{"compound": "orthorhombic ZnTe (010)", "space_group": "Pmmn, orthorhombic", "system": "13.2 Å film", "experiment": "ZnTe (F-43m): surface energy 0.56 J/m² ((110) face, fracture energy, fracture experiments)", "method": "PET-OMAD-S (machine-learned potential)", "surface energy per unit area [J m⁻²]": 0.16}
{"compound": "monoclinic Cu7Al3 (100)", "space_group": "C2/m, monoclinic", "system": "12.8 Å film", "method": "r²SCAN", "surface energy per unit area [J m⁻²]": 1.75}
{"compound": "orthorhombic BaSiO3 (001)", "space_group": "P212121, orthorhombic", "system": "12.4 Å film", "method": "PET-MAD-S 1.6 (machine-learned potential)", "surface energy per unit area [J m⁻²]": 0.51}
{"compound": "CrB-type YGe (110)", "system": "11.8 Å film", "method": "HSE12s+SOC", "remark": "doubtful: it includes the strain energy of another functional's geometry", "surface energy per unit area [J m⁻²]": 1.62}
{"compound": "trigonal Eu2O2S (11-20)", "space_group": "P-3m1, trigonal", "system": "7.7 Å film", "method": "HSE", "remark": "doubtful: it includes the strain energy of another functional's geometry", "surface energy per unit area [J m⁻²]": 1.09}
{"compound": "tetragonal Tl4InBr5 (110)", "space_group": "I4/m, tetragonal", "system": "7.3 Å film", "method": "HSE", "surface energy per unit area [J m⁻²]": 0.09}
{"compound": "orthorhombic GaO (110)", "space_group": "Imm2, orthorhombic", "system": "5.8 Å film", "method": "SG4", "remark": "doubtful: it includes the strain energy of another functional's geometry", "surface energy per unit area [J m⁻²]": 1.90}
{"compound": "orthorhombic LaCo2AsN (100)", "space_group": "Cmcm, orthorhombic", "system": "5.6 Å film", "method": "r2SCAN+rVV10", "surface energy per unit area [J m⁻²]": 1.87}
{"compound": "Mg6ZnIn2", "space_group": "P-62m", "system": "(10-10) surface, 14.0 Å film", "method": "HSE", "remark": "doubtful: it includes the strain energy of another functional's geometry", "surface energy per unit area [J m⁻²]": 0.66}
{"compound": "kotulskite (PdTe)", "space_group": "P63/mmc, hexagonal", "system": "(10-10) facet, 3.6 Å film", "method": "PET-MAD-S 1.6 (machine-learned potential)", "surface energy per unit area [J m⁻²]": 0.35}
{"compound": "ζ′-Au5Sn (10-10)", "system": "8.8 Å film", "method": "r²SCAN", "remark": "doubtful: it includes the strain energy of another functional's geometry", "surface energy per unit area [J m⁻²]": 0.72}
{"compound": "monoclinic Ag2In3Sn2 (100)", "space_group": "C2/m, monoclinic", "system": "8.3 Å film", "method": "PET-OMat-S (machine-learned potential)", "remark": "doubtful: the cells may differ in a second way, such as a distortion that only some of them made, so their differences needn't come from the stated change", "surface energy per unit area [J m⁻²]": 0.34}
{"compound": "In4GaN5", "space_group": "Imm2", "system": "(100) surface, 3.4 Å film", "method": "HSEsol", "remark": "doubtful: it includes the strain energy of another functional's geometry", "surface energy per unit area [J m⁻²]": 1.29}
{"compound": "rhombohedral RhPt2Zn (10-10)", "space_group": "R-3m, rhombohedral", "system": "7.9 Å film", "method": "r²SCAN", "surface energy per unit area [J m⁻²]": 1.86}
{"compound": "triclinic LaPd8In2 (010)", "space_group": "P-1, triclinic", "system": "18.5 Å film", "method": "GGA-PBEsol", "surface energy per unit area [J m⁻²]": 1.44}
{"compound": "tetragonal NbPd4 (100)", "space_group": "I4/m, tetragonal", "system": "6.2 Å film", "method": "r2SCAN+rVV10", "surface energy per unit area [J m⁻²]": 2.54}